Calculated properties

We ran PBEsol on AgAlY (11-20) (P-6m2, hexagonal) (6.9 Å thick film) (remark: doubtful: the cells may differ in a second way, such as a distortion that only some of them made, so their differences needn't come from the stated change) and found that its D(E) averaged from about 0.2 eV below to about 0.2 eV above EF is 0.888 states/eV per atom.
When the (0001) surface of Ga3Bi (P63/mmc) (6.9 Å film) is calculated with r²SCAN (remark: doubtful), the D(E) averaged from about 0.2 eV below to about 0.2 eV above EF is 0.348 states/eV per atom.
When AgRuTi4 (110) (P4/mmm, tetragonal) (6.4 Å thick film) is calculated with r²SCAN+D3(BJ)-ATM, the D(E) averaged from about 0.2 eV below to about 0.2 eV above EF is 1.226 states/eV per atom.
We ran r²SCAN on the (111) surface of PuGe3 (Pm-3m) (9.7 Å film) (remark: not the ground state; doubtful) and found that its D(E) averaged from about 0.2 eV below to about 0.2 eV above EF is 0.922 states/eV per atom.
We ran HSE06 on Ru2V5 (C2/m, monoclinic) and found that its D(E) averaged from about 0.2 eV below to about 0.2 eV above EF is 0.449 states/eV per atom.
We ran rVV10 on a sheet of SSe3SnTa (Pm, monoclinic) (4 monolayers) and found that its D(E) averaged from about 0.2 eV below to about 0.2 eV above EF is 0.383 states/eV per atom.
We ran HSE06 on Ni2RhTe6 (11-20) (P-31m, trigonal) (10.1 Å thick film) and found that its D(E) averaged from about 0.2 eV below to about 0.2 eV above EF is 0.303 states/eV per atom.
We ran BEEF-vdW on AuCa6Zn5 (100) (Cmmm, orthorhombic) (7.7 Å thick film) and found that its D(E) averaged from about 0.2 eV below to about 0.2 eV above EF is 0.916 states/eV per atom.
We ran vdW-DF2 on the (010) surface of Sc3AsSe2 (C2/m) (11.5 Å film) and found that its D(E) averaged from about 0.2 eV below to about 0.2 eV above EF is 0.733 states/eV per atom.
When the (010) surface of Pd3NiZn2 (Cmmm) (12.7 Å film) is calculated with PBEsol, the D(E) averaged from about 0.2 eV below to about 0.2 eV above EF is 0.768 states/eV per atom, the spin polarisation of the electronic states near the Fermi level is -47.94 % and the largest on-site spin moment is 0.405 μ_B.
We ran rVV10+SOC on CoMnSe2 (P-4m2, tetragonal) (remark: doubtful) and found that its D(E) averaged from about 0.2 eV below to about 0.2 eV above EF is 0.994 states/eV per atom, its largest on-site spin moment is 2.615 μ_B and its maximum absolute local orbital moment is 0.084 μ_B.
When Mo2Ta3W4 (0001) (P-3m1, trigonal) (16.5 Å thick film) is calculated with SCAN+rVV10, the D(E) averaged from about 0.2 eV below to about 0.2 eV above EF is 0.644 states/eV per atom.
When the (11-20) surface of Mg4IrPtAl2 (P-6m2) (10.8 Å film) is calculated with PBEsol, the D(E) averaged from about 0.2 eV below to about 0.2 eV above EF is 0.550 states/eV per atom.
When CaMg6Y2 (P6/mmm) is calculated with r²SCAN-L, the D(E) averaged from about 0.2 eV below to about 0.2 eV above EF is 0.909 states/eV per atom.
We ran PBEsol on a (11-20) film of CsPtF6 (about 8 Å thick (on the ordered crystal's own axes), with Cl for the outermost F) and found that its D(E) averaged from about 0.2 eV below to about 0.2 eV above EF is 0.742 states/eV per atom.
We ran HSE06 on IrNi4 (I4/m, tetragonal) and found that its D(E) averaged from about 0.2 eV below to about 0.2 eV above EF is 0.412 states/eV per atom, its spin polarisation of the electronic states near the Fermi level is -42.95 % and its largest on-site spin moment is 0.954 μ_B.
When Pd5Au2Sb (I4/mmm) is calculated with r²SCAN, the D(E) averaged from about 0.2 eV below to about 0.2 eV above EF is 0.402 states/eV per atom.
When the (110) surface of MgGa5 (C2/m) (14.7 Å film) is calculated with BEEF-vdW, the D(E) averaged from about 0.2 eV below to about 0.2 eV above EF is 0.381 states/eV per atom.
When the (101) surface of BaIr2B2 (I4/mmm) (7.4 Å film) is calculated with HSE06, the D(E) averaged from about 0.2 eV below to about 0.2 eV above EF is 0.246 states/eV per atom.
We ran HSE06 on the (11-20) surface of Mg6Y2Zr (P6/mmm) (8.9 Å film) and found that its D(E) averaged from about 0.2 eV below to about 0.2 eV above EF is 0.970 states/eV per atom.
We ran r²SCAN on GeRu5Ti4 (110) (P4/mmm, tetragonal) (8.6 Å thick film) (remark: doubtful) and found that its D(E) averaged from about 0.2 eV below to about 0.2 eV above EF is 0.533 states/eV per atom.
We ran PBEsol on the (110) surface of WRhPt (I4mm) (9.7 Å film) and found that its D(E) averaged from about 0.2 eV below to about 0.2 eV above EF is 1.022 states/eV per atom.
We ran AM05 on AuCo2Cu3Sn6 (11-20) (P312, trigonal) (3.5 Å thick film) and found that its D(E) averaged from about 0.2 eV below to about 0.2 eV above EF is 0.893 states/eV per atom.
When NbV2 (10-10) (P63/mmc, hexagonal) (8.7 Å thick film) is calculated with PBEsol, the D(E) averaged from about 0.2 eV below to about 0.2 eV above EF is 1.225 states/eV per atom.